Relaxed structures from a DFT study of Be on Al's site next to Si on Al's site in AlAs (F-43m)

They can include metastable forms and reference structures, such as a clean host or a free molecule. Learned potentials proposed many of the starting structures, and made any amorphous part.

A periodic cell (Al126As128BeSi), relaxed in HSE06:
256
Lattice="-11.3653 11.3653 11.3653 11.3653 -11.3653 11.3653 11.3653 11.3653 -11.3653" pbc="T T T"
As 9.943 12.773 -9.932
As 9.942 9.942 -7.112
Al 17.038 5.689 -5.689
Al 8.522 8.523 -5.693
Al 14.191 8.523 -5.696
Al 11.358 11.359 -5.689
Al 8.522 14.195 -5.69
Al 5.682 17.043 -5.684
As 7.103 4.264 -4.265
As 12.781 4.265 -4.265
As 9.944 7.104 -4.265
As 15.62 7.106 -4.267
As 7.102 9.941 -4.264
As 4.263 12.784 -4.264
As 7.104 15.621 -4.266
As 4.261 18.466 -4.26
Al 5.686 2.843 -2.842
Al 11.363 2.841 -2.844
Al 8.525 5.684 -2.845
Al 14.214 5.672 -2.845
Al 5.679 8.521 -2.844
Al 11.368 8.518 -2.845
Al 2.84 11.368 -2.841
Al 8.522 11.364 -2.845
Al 5.675 14.211 -2.842
As 7.104 1.423 -1.418
As 12.783 1.419 -1.421
As 15.645 4.241 -1.422
As 4.259 4.259 -1.419
As 9.944 4.262 -1.42
As 1.422 7.104 -1.42
As 7.102 7.102 -1.421
As 12.793 7.095 -1.422
As 4.261 9.945 -1.422
As 9.947 9.943 -1.423
As 1.419 12.788 -1.42
As 7.1 12.788 -1.423
As 4.252 15.636 -1.422
Al 5.683 0.001 0.001
Al 11.364 -0.003 0.003
Al 2.84 2.838 0.006
Al 8.524 2.845 0.005
Al 14.217 2.825 0
Al 0.006 5.688 0.007
Al 5.682 5.683 0.002
Al 11.37 5.676 -0.001
Al 2.844 8.526 0.003
Al 8.525 8.523 -0.003
Al 0.002 11.369 0.006
Al 5.678 11.37 -0.002
Al 2.826 14.221 0.002
Al 5.676 17.052 0
Al 2.826 19.893 -0.004
As 7.103 -1.42 1.423
As 12.787 -1.422 1.422
As 4.261 1.419 1.424
As 9.944 1.421 1.422
As 15.659 1.402 1.398
As 18.47 4.24 1.404
As 1.422 4.262 1.426
As 7.103 4.269 1.429
As 12.795 4.253 1.417
As -1.42 7.105 1.424
As 4.265 7.106 1.427
As 9.946 7.1 1.42
As 15.63 7.098 1.419
As 1.427 9.946 1.429
As 7.101 9.945 1.418
As -1.422 12.79 1.421
As 4.254 12.792 1.418
As 1.4 15.649 1.411
As 4.253 18.472 1.417
As 1.391 21.309 1.404
Al 11.366 -2.843 2.844
Al 2.822 -0.005 2.827
Al 8.522 0.003 2.845
Al 14.223 -0.005 2.834
Al 19.861 -0.048 2.809
Al 0 2.838 2.844
Al 5.682 2.843 2.846
Al 11.368 2.84 2.842
Al 17.053 2.826 2.841
Al 2.844 5.684 2.848
Al 14.21 5.677 2.841
Al 0.005 8.525 2.848
Al 5.688 8.527 2.846
Al 11.372 8.517 2.836
Al -2.84 11.369 2.841
Al 8.525 11.364 2.832
Al -0.004 14.22 2.838
Al 5.673 14.213 2.835
Al 2.826 17.053 2.837
Al -0.052 19.867 2.795
Al 8.525 5.691 2.854
Al 2.849 11.369 2.853
As 15.642 -1.429 4.247
As 18.475 1.403 4.25
As -1.43 15.653 4.236
As 1.4 18.479 4.241
As 7.101 -4.261 4.261
As 4.252 -1.419 4.254
As 9.945 -1.42 4.263
As 1.42 1.419 4.264
As 7.103 1.425 4.268
As 12.795 1.418 4.255
As -1.42 4.26 4.263
As 4.266 4.267 4.269
As 9.945 4.261 4.265
As 15.631 4.255 4.257
As 1.429 7.107 4.271
As 7.105 7.121 4.284
As 12.787 7.099 4.263
As -1.422 9.945 4.262
As 4.28 9.947 4.283
As 9.944 9.942 4.255
As -4.262 12.789 4.26
As 1.416 12.79 4.259
As 7.101 12.785 4.254
As 4.255 15.632 4.258
Al 11.363 -5.684 5.687
Al 8.521 -2.837 5.683
Al 14.215 -2.841 5.674
Al 5.675 0.001 5.679
Al 11.369 0.003 5.681
Al 17.047 -0.003 5.677
Al 2.842 2.841 5.684
Al 8.522 2.849 5.695
Al 14.207 2.84 5.683
Al 0.003 5.682 5.685
Al 5.687 5.683 5.698
Al 11.365 5.68 5.687
Al -2.842 8.519 5.679
Al 2.852 8.525 5.7
Al 8.556 8.524 5.699
Al 14.206 8.518 5.686
Al 11.364 11.331 5.693
Al -5.679 11.366 5.681
Al -0.002 11.368 5.683
Al 5.691 11.39 5.696
Al -2.839 14.223 5.666
Al 2.833 14.212 5.677
Al 8.495 14.194 5.695
Al -0.004 17.052 5.67
As 7.101 -7.095 7.105
As 9.945 -4.259 7.104
As 15.622 -4.27 7.101
As 1.419 -1.42 7.102
As 7.1 -1.418 7.102
As 12.791 -1.421 7.098
As -1.418 1.42 7.103
As 4.263 1.423 7.105
As 9.947 1.421 7.104
As 1.43 4.27 7.106
As 7.11 4.275 7.122
As 12.786 4.261 7.105
As -1.421 7.102 7.103
As 4.294 7.126 7.122
As 9.943 7.092 7.116
As -4.261 9.943 7.102
As 1.418 9.945 7.105
As 12.783 9.935 7.119
As -7.102 12.785 7.105
As -1.424 12.794 7.096
As 4.25 12.785 7.104
As 7.143 9.98 7.158
As 9.9 12.73 7.16
Al 8.525 -5.673 8.526
Al 14.2 -5.691 8.525
Al 5.678 -2.839 8.52
Al 11.369 -2.836 8.524
Al 2.84 0 8.522
Al 8.522 0.004 8.526
Al 0.004 2.844 8.522
Al 5.682 2.847 8.528
Al 11.358 2.848 8.531
Al -2.843 5.679 8.522
Al 2.858 5.69 8.529
Al 14.188 5.697 8.529
Al -5.682 8.524 8.524
Al -0.001 8.521 8.528
Al 11.322 8.548 8.535
Al -8.52 11.364 8.526
Al -2.841 11.368 8.521
Al 2.838 11.357 8.533
Al 5.691 14.194 8.5
Al 11.364 -8.534 8.559
Al 8.496 5.716 8.573
Al 5.725 8.496 8.605
Si 8.543 11.326 8.563
As 9.944 -7.096 9.948
As 7.101 -4.259 9.944
As 4.261 -1.419 9.945
As 9.947 -1.418 9.946
As 1.426 1.426 9.945
As 7.102 1.423 9.948
As -1.42 4.261 9.944
As 9.942 4.271 9.948
As -4.262 7.102 9.945
As 1.422 7.102 9.947
As 12.756 7.121 9.946
As -7.103 9.943 9.947
As -1.423 9.944 9.946
As 4.261 9.941 9.949
As 7.143 12.731 9.91
As 4.277 4.277 9.953
As 7.193 7.184 10.041
As 9.818 9.899 9.99
As -9.948 12.771 9.954
Al 5.72 5.719 11.349
Al 11.322 11.355 11.342
Al 8.556 -8.54 11.366
Al 5.688 -5.687 11.363
Al 2.844 -2.844 11.364
Al 8.525 -2.837 11.367
Al 0.003 0.001 11.361
Al 5.679 0.004 11.369
Al -2.844 2.842 11.362
Al 2.85 2.851 11.365
Al 8.522 2.852 11.367
Al 0.001 5.68 11.367
Al 11.313 5.73 11.388
Al -2.842 8.52 11.37
Al 2.845 8.515 11.374
Be 8.486 8.531 11.359
Al 5.725 11.285 11.394
As 9.849 7.216 12.674
As 7.193 9.849 12.706
As 1.422 -1.421 12.785
As 7.102 -1.42 12.788
As -1.42 1.421 12.783
As 4.257 1.423 12.794
As -4.264 4.263 12.785
As 1.42 4.26 12.792
As 7.104 4.273 12.786
As -1.421 7.095 12.795
As 4.271 7.101 12.788
Al 8.525 -5.695 14.199
Al 5.682 -2.843 14.206
Al 2.835 0 14.215
Al -0.002 2.837 14.208
Al 5.688 2.85 14.203
Al -2.844 5.672 14.217
Al 2.848 5.686 14.204
Al 8.545 5.739 14.15
Al -5.69 8.525 14.203
Al 5.72 8.541 14.171
As 7.103 -4.27 15.621
As 4.259 -1.422 15.631
As 1.402 1.417 15.648
As -1.423 4.24 15.65
As 4.259 4.26 15.63
As 1.42 7.098 15.629
As 7.104 7.103 15.617
Al 5.688 5.687 17.039
Al 2.843 2.839 17.051
As 1.402 4.242 18.472

A periodic cell (Al126As128BeSi), relaxed in DD-r2SCAN (12.1% exact exchange):
256
Lattice="-11.3351 11.3351 11.3351 11.3351 -11.3351 11.3351 11.3351 11.3351 -11.3351" pbc="T T T"
As 9.917 12.74 -9.907
As 9.916 9.916 -7.092
Al 16.993 5.674 -5.674
Al 8.499 8.5 -5.678
Al 14.153 8.5 -5.681
Al 11.327 11.328 -5.674
Al 8.499 14.158 -5.674
Al 5.666 16.998 -5.669
As 7.084 4.252 -4.254
As 12.747 4.253 -4.254
As 9.917 7.085 -4.254
As 15.578 7.087 -4.256
As 7.082 9.915 -4.252
As 12.75 9.918 -4.252
As 4.251 12.75 -4.252
As 7.084 15.58 -4.254
As 4.25 18.416 -4.249
Al 5.671 2.836 -2.835
Al 8.502 5.668 -2.837
Al 14.176 5.657 -2.837
Al 5.664 8.498 -2.837
Al 11.337 8.496 -2.837
Al 2.832 11.338 -2.834
Al 8.499 11.333 -2.837
Al 5.66 14.173 -2.834
As 7.085 1.419 -1.415
As 12.749 1.415 -1.417
As 4.248 4.247 -1.415
As 15.603 4.23 -1.419
As 9.917 4.25 -1.417
As 1.418 7.085 -1.416
As 7.083 7.083 -1.418
As 12.758 7.076 -1.418
As 4.249 9.918 -1.418
As 9.92 9.917 -1.419
As 1.414 12.754 -1.417
As 7.081 12.754 -1.419
As 4.24 15.594 -1.418
Al 5.667 0 0
Al 11.334 -0.003 0.003
Al 2.833 2.831 0.006
Al 8.501 2.837 0.005
Al 14.179 2.818 -0.001
Al 0.006 5.673 0.007
Al 5.667 5.668 0.002
Al 11.339 5.661 -0.001
Al 2.836 8.503 0.003
Al 8.502 8.5 -0.003
Al 0.002 11.339 0.006
Al 5.663 11.339 -0.002
Al 2.818 14.182 0.001
Al 8.499 14.169 -0.003
Al 5.66 17.007 0
Al 2.818 19.841 -0.004
As 7.084 -1.417 1.419
As 12.753 -1.419 1.418
As 4.25 1.415 1.42
As 9.917 1.417 1.418
As 15.616 1.399 1.395
As 12.76 4.242 1.413
As 18.421 4.229 1.4
As 1.418 4.25 1.422
As 7.084 4.257 1.425
As -1.416 7.085 1.42
As 4.253 7.087 1.423
As 9.919 7.082 1.416
As 15.588 7.079 1.415
As 1.423 9.919 1.425
As 7.082 9.919 1.414
As -1.418 12.755 1.417
As 4.243 12.757 1.414
As 1.397 15.606 1.407
As 4.241 18.423 1.413
As 1.388 21.252 1.4
Al 11.336 -2.835 2.837
Al 2.815 -0.005 2.82
Al 8.499 0.002 2.837
Al 14.184 -0.005 2.827
Al 19.809 -0.047 2.803
Al 0 2.83 2.837
Al 5.666 2.835 2.839
Al 11.337 2.832 2.834
Al 17.007 2.819 2.833
Al 2.836 5.669 2.84
Al 8.503 5.675 2.846
Al 14.172 5.662 2.833
Al 0.004 8.502 2.84
Al 5.672 8.504 2.839
Al 11.341 8.494 2.829
Al -2.833 11.339 2.833
Al 2.841 11.339 2.844
Al 8.502 11.333 2.825
Al -0.004 14.181 2.83
Al 5.658 14.175 2.828
Al 2.818 17.008 2.829
Al -0.051 19.814 2.789
As 7.082 -4.249 4.25
As 4.24 -1.416 4.243
As 15.599 -1.425 4.237
As 12.761 1.414 4.243
As 18.425 1.4 4.239
As 15.589 4.244 4.246
As 9.918 9.915 4.244
As -4.251 12.755 4.249
As 1.412 12.755 4.248
As 7.082 12.751 4.243
As -1.426 15.61 4.227
As 4.244 15.59 4.247
As 1.397 18.429 4.231
As 9.918 -1.416 4.252
As 1.416 1.415 4.252
As 7.084 1.421 4.256
As -1.416 4.248 4.252
As 9.919 4.25 4.253
As 4.254 4.256 4.258
As 1.425 7.088 4.259
As 7.086 7.101 4.272
As 12.753 7.08 4.251
As -1.418 9.918 4.251
As 4.268 9.92 4.271
Al 11.333 -5.669 5.672
Al 8.499 -2.83 5.667
Al 14.176 -2.833 5.659
Al 5.66 0.001 5.663
Al 11.339 0.002 5.665
Al 17.002 -0.003 5.662
Al 2.834 2.834 5.669
Al 8.499 2.841 5.679
Al 14.169 2.833 5.668
Al 0.002 5.667 5.67
Al 5.672 5.668 5.683
Al 11.335 5.665 5.672
Al -2.834 8.497 5.664
Al 2.844 8.502 5.684
Al 8.533 8.5 5.683
Al 14.168 8.496 5.671
Al -5.665 11.336 5.666
Al -0.002 11.337 5.668
Al 11.334 11.301 5.677
Al 5.674 11.359 5.68
Al -2.831 14.185 5.652
Al 2.825 14.174 5.662
Al 8.472 14.158 5.678
Al -0.004 17.007 5.655
As 7.082 -7.076 7.085
As 15.58 -4.258 7.082
As 9.918 -4.248 7.085
As 7.081 -1.414 7.083
As 12.756 -1.417 7.08
As -1.415 1.416 7.084
As 4.251 1.418 7.086
As 9.92 1.417 7.085
As 12.751 4.249 7.086
As 1.425 4.258 7.087
As 7.09 4.262 7.101
As -1.418 7.083 7.084
As 4.281 7.107 7.102
As 9.917 7.073 7.096
As -4.25 9.916 7.083
As 1.414 9.918 7.086
As 12.749 9.909 7.099
As 7.123 9.953 7.138
As 9.874 12.698 7.139
As -7.083 12.75 7.086
As -1.421 12.759 7.077
As 4.239 12.751 7.085
Al 11.334 -8.511 8.536
Al 8.502 -5.659 8.503
Al 14.162 -5.675 8.502
Al 5.663 -2.831 8.497
Al 11.338 -2.829 8.501
Al 2.832 0 8.499
Al 8.499 0.003 8.503
Al 0.004 2.836 8.499
Al 5.667 2.839 8.505
Al 11.327 2.841 8.508
Al -2.836 5.664 8.499
Al 2.849 5.675 8.506
Al 8.474 5.699 8.549
Al 14.15 5.682 8.506
Al -5.668 8.501 8.501
Al -0.001 8.498 8.505
Al 11.293 8.524 8.511
Al -8.498 11.334 8.503
Al -2.833 11.338 8.499
Al 2.83 11.327 8.51
Si 8.52 11.297 8.539
Al -0.002 14.169 8.499
Al 5.675 14.157 8.477
Al 5.708 8.473 8.58
As 9.918 -7.078 9.921
As 7.082 -4.247 9.918
As 4.249 -1.416 9.919
As 9.92 -1.415 9.92
As 1.421 1.422 9.919
As 7.082 1.419 9.922
As -1.417 4.25 9.917
As 4.264 4.264 9.926
As 9.916 4.258 9.921
As -4.251 7.083 9.918
As 1.417 7.083 9.92
As 12.723 7.102 9.919
As -7.085 9.917 9.92
As -1.419 9.917 9.92
As 4.249 9.914 9.922
As -9.921 12.738 9.927
As 7.123 12.698 9.884
As 7.169 7.16 10.009
As 9.796 9.877 9.959
Al 8.533 -8.517 11.336
Al 5.672 -5.672 11.332
Al 2.836 -2.837 11.333
Al 8.502 -2.83 11.337
Al 0.003 0 11.33
Al 5.664 0.003 11.338
Al 2.841 2.842 11.335
Al 8.499 2.844 11.337
Al 0 5.665 11.337
Al 5.703 5.702 11.319
Al -2.835 8.497 11.339
Al 2.837 8.493 11.344
Be 8.461 8.505 11.331
Al 11.293 11.326 11.313
Al 11.284 5.713 11.357
Al 5.708 11.256 11.363
As 9.827 7.191 12.646
As -1.417 1.417 12.749
As 7.169 9.827 12.677
As 1.418 -1.417 12.751
As 7.083 -1.416 12.754
As 4.245 1.419 12.76
As 1.416 4.249 12.757
As -4.253 4.251 12.751
As 7.085 4.26 12.752
As -1.418 7.076 12.76
As 4.258 7.082 12.754
Al 8.522 5.722 14.115
Al 5.704 8.518 14.134
Al 8.503 -5.679 14.161
Al 5.667 -2.836 14.169
Al 2.827 -0.001 14.177
Al -0.002 2.83 14.17
Al 5.672 2.843 14.165
Al -2.837 5.658 14.179
Al 2.84 5.67 14.166
Al -5.675 8.502 14.165
As 7.084 -4.259 15.58
As 4.248 -1.418 15.589
As 1.399 1.413 15.605
As -1.42 4.229 15.607
As 4.247 4.248 15.588
As 1.416 7.079 15.588
As 7.085 7.084 15.576
Al 2.835 2.831 17.006
Al 5.672 5.671 16.994
As 1.399 4.231 18.423

A periodic cell (Al126As128BeSi), relaxed in r2SCAN:
256
Lattice="-11.3575 11.3575 11.3575 11.3575 -11.3575 11.3575 11.3575 11.3575 -11.3575" pbc="T T T"
As 9.936 12.765 -9.926
As 9.935 9.935 -7.106
Al 17.027 5.685 -5.685
Al 8.516 8.517 -5.689
Al 14.181 8.517 -5.692
Al 11.35 11.351 -5.685
Al 8.516 14.185 -5.685
Al 5.678 17.031 -5.68
As 7.098 4.261 -4.262
As 12.772 4.262 -4.262
As 9.937 7.099 -4.262
As 15.609 7.101 -4.264
As 7.096 9.934 -4.261
As 12.775 9.938 -4.261
As 4.259 12.776 -4.26
As 7.098 15.611 -4.263
As 4.258 18.453 -4.257
Al 5.682 2.841 -2.84
Al 8.519 5.68 -2.843
Al 14.204 5.668 -2.843
Al 5.675 8.515 -2.842
Al 11.36 8.512 -2.843
Al 2.837 11.36 -2.839
Al 8.516 11.356 -2.843
Al 5.671 14.201 -2.84
As 7.099 1.422 -1.418
As 12.775 1.418 -1.42
As 15.634 4.239 -1.421
As 4.256 4.256 -1.418
As 9.937 4.259 -1.42
As 1.421 7.099 -1.419
As 7.097 7.097 -1.421
As 12.784 7.09 -1.421
As 4.258 9.938 -1.421
As 9.94 9.936 -1.422
As 1.417 12.779 -1.419
As 7.095 12.779 -1.422
As 4.248 15.625 -1.421
Al 5.679 0 0
Al 11.356 -0.003 0.003
Al 2.839 2.837 0.006
Al 8.518 2.843 0.005
Al 14.207 2.823 -0.001
Al 0.006 5.684 0.007
Al 5.678 5.679 0.002
Al 11.362 5.672 -0.001
Al 2.842 8.52 0.003
Al 8.519 8.517 -0.003
Al 0.002 11.361 0.006
Al 5.674 11.362 -0.002
Al 2.824 14.211 0.001
Al 8.515 14.197 -0.003
Al 5.672 17.04 0
Al 2.824 19.88 -0.004
As 7.098 -1.419 1.422
As 12.778 -1.421 1.421
As 4.258 1.418 1.423
As 9.937 1.42 1.421
As 15.647 1.402 1.398
As 18.457 4.238 1.403
As 1.421 4.259 1.424
As 7.098 4.265 1.428
As 12.785 4.25 1.416
As -1.419 7.1 1.423
As 4.261 7.101 1.425
As 9.938 7.095 1.419
As 15.619 7.093 1.418
As 1.426 9.939 1.428
As 7.096 9.938 1.417
As -1.421 12.781 1.42
As 4.251 12.782 1.417
As 1.399 15.637 1.41
As 4.25 18.46 1.416
As 1.391 21.294 1.403
Al 11.358 -2.841 2.842
Al 2.821 -0.004 2.826
Al 8.516 0.002 2.843
Al 14.212 -0.005 2.833
Al 19.848 -0.047 2.808
Al 0 2.836 2.843
Al 5.678 2.841 2.844
Al 11.36 2.837 2.84
Al 17.041 2.824 2.839
Al 2.842 5.68 2.845
Al 14.2 5.673 2.838
Al 0.004 8.519 2.846
Al 5.683 8.521 2.844
Al 11.364 8.511 2.834
Al -2.839 11.361 2.839
Al 8.519 11.356 2.831
Al -0.005 14.21 2.836
Al 5.669 14.204 2.833
Al 2.824 17.041 2.834
Al -0.052 19.854 2.794
Al 8.519 5.686 2.851
Al 2.846 11.362 2.85
As 15.63 -1.428 4.246
As 18.462 1.403 4.248
As -1.429 15.641 4.235
As 1.399 18.466 4.239
As 7.096 -4.258 4.258
As 4.248 -1.419 4.251
As 9.938 -1.419 4.26
As 1.419 1.418 4.261
As 7.098 1.424 4.265
As 12.786 1.417 4.252
As -1.419 4.257 4.26
As 4.263 4.264 4.266
As 9.938 4.258 4.261
As 15.62 4.252 4.254
As 1.428 7.102 4.268
As 7.1 7.115 4.281
As 12.778 7.094 4.259
As -1.421 9.938 4.259
As 4.276 9.94 4.279
As 9.937 9.935 4.252
As -4.26 12.78 4.257
As 1.415 12.781 4.256
As 7.095 12.776 4.251
As 4.252 15.621 4.255
Al 11.355 -5.68 5.683
Al 8.515 -2.836 5.679
Al 14.204 -2.839 5.67
Al 5.671 0.001 5.675
Al 11.361 0.002 5.677
Al 17.035 -0.003 5.674
Al 2.84 2.839 5.68
Al 8.516 2.846 5.69
Al 14.197 2.838 5.679
Al 0.002 5.678 5.681
Al 5.683 5.679 5.694
Al 11.357 5.676 5.683
Al -2.84 8.514 5.675
Al 2.849 8.519 5.695
Al 8.55 8.517 5.694
Al 14.196 8.512 5.682
Al 11.357 11.323 5.688
Al -5.676 11.358 5.677
Al -0.002 11.36 5.679
Al 5.685 11.382 5.691
Al -2.837 14.213 5.663
Al 2.83 14.203 5.673
Al 8.489 14.186 5.689
Al -0.004 17.04 5.666
As 7.096 -7.09 7.099
As 9.938 -4.256 7.099
As 15.611 -4.267 7.096
As 7.095 -1.417 7.097
As 12.782 -1.42 7.094
As -1.418 1.419 7.098
As 4.259 1.421 7.1
As 9.94 1.42 7.099
As 1.428 4.266 7.101
As 7.104 4.271 7.116
As 12.777 4.258 7.1
As -1.421 7.097 7.098
As 4.289 7.12 7.117
As 9.936 7.087 7.111
As -4.258 9.936 7.097
As 1.417 9.938 7.1
As 12.774 9.929 7.113
As -7.097 12.776 7.1
As -1.424 12.784 7.091
As 4.247 12.777 7.099
As 7.136 9.971 7.151
As 9.896 12.724 7.152
Al 8.519 -5.67 8.52
Al 14.191 -5.686 8.519
Al 5.674 -2.837 8.514
Al 11.36 -2.835 8.518
Al 2.838 0 8.516
Al 8.516 0.003 8.52
Al 0.004 2.841 8.516
Al 5.678 2.845 8.522
Al 11.35 2.846 8.525
Al -2.841 5.675 8.516
Al 2.855 5.686 8.523
Al 14.178 5.693 8.523
Al -5.679 8.518 8.518
Al -0.001 8.515 8.522
Al 11.316 8.541 8.528
Al 2.836 11.349 8.527
Al -8.514 11.356 8.52
Al -2.839 11.36 8.515
Al -0.002 14.197 8.516
Al 5.686 14.185 8.494
Al 11.357 -8.527 8.553
Al 8.49 5.71 8.566
Al 5.719 8.489 8.598
Si 8.537 11.319 8.557
As 9.937 -7.092 9.941
As 7.097 -4.256 9.938
As 4.258 -1.419 9.938
As 9.94 -1.417 9.94
As 1.424 1.424 9.938
As 7.096 1.421 9.941
As -1.42 4.258 9.937
As 4.273 4.273 9.946
As 9.935 4.267 9.941
As -4.26 7.097 9.938
As 1.42 7.097 9.94
As 12.748 7.116 9.939
As -7.099 9.936 9.939
As -1.422 9.937 9.939
As 4.257 9.934 9.942
As 7.136 12.725 9.905
As -9.941 12.763 9.947
As 7.184 7.175 10.03
As 9.815 9.894 9.982
Al 5.715 5.714 11.341
Al 11.316 11.348 11.335
Al 8.55 -8.533 11.359
Al 5.684 -5.684 11.355
Al 2.842 -2.843 11.356
Al 8.519 -2.836 11.359
Al 0.003 0 11.353
Al 5.675 0.003 11.361
Al 2.847 2.848 11.357
Al 8.515 2.85 11.359
Al 0 5.676 11.359
Al 11.306 5.724 11.38
Al -2.84 8.514 11.362
Al 2.842 8.509 11.366
Be 8.478 8.522 11.354
Al 5.719 11.278 11.386
As 9.846 7.206 12.67
As 7.184 9.846 12.701
As 1.421 -1.42 12.776
As 7.097 -1.419 12.779
As -1.42 1.419 12.774
As 4.254 1.422 12.785
As -4.261 4.26 12.776
As 1.419 4.257 12.783
As 7.099 4.269 12.777
As -1.421 7.09 12.785
As 4.267 7.096 12.779
Al 8.539 5.733 14.142
Al 8.519 -5.69 14.189
Al 5.678 -2.841 14.197
Al 2.833 -0.001 14.205
Al -0.002 2.835 14.198
Al 5.683 2.848 14.193
Al -2.843 5.669 14.207
Al 2.845 5.681 14.194
Al -5.686 8.519 14.193
Al 5.715 8.535 14.162
As 7.098 -4.267 15.61
As 4.256 -1.421 15.62
As 1.402 1.416 15.636
As -1.422 4.238 15.638
As 4.256 4.257 15.619
As 1.419 7.093 15.619
As 7.099 7.098 15.607
Al 2.841 2.836 17.039
Al 5.683 5.683 17.028
As 1.402 4.24 18.459
